DFT results

Gd3 In3 Pd2 Rh4 (Imm2, no. 44)
functional: r2SCAN meta-GGA
remark: doubtful: the cell and its end members may not have kept one structure
energy of mixing from GdPd2In and GdRh2In in the Fm-3m structure: 27.42 meV/atom